Simulation summary

| formula | space group | method | mass that the first step gives off as H2 [%] |
|---|---|---|---|
| YLaH4 | R-3m | DFT (r2SCAN) | 0.87 |
| beta-potassium silanide | - | r2SCANh | 2.87 |
| Be2Rh3Li14H11 | I4mm | DFT (r2SCAN) | 2.55 |
| Rh2Mg3H12 | Pn-3 | DFT (r2SCAN) | 1.73 |
| BeMgH4 | Pnma | DFT (r2SCAN) | 5.40 |
| lithium aluminum hydride | P21212 | DFT (r2SCAN) | 5.31 |
| sodium gallium hydride | I41/a | DFT (r2SCAN) | 2.08 |
| NiMgH4 | I4/mcm | DFT (r2SCAN) | 0.77 |
| Be7Mg3H20 | P21 | r2SCANh | 9.04 |
| CaHfB6H24 | Fm-3 | r2SCANh | 4.98 |
| Y3CaH6 | R-3m | r2SCANh | 1.93 |
| RhLiK2H6 | Fm-3m | DFT (r2SCAN) | 2.74 |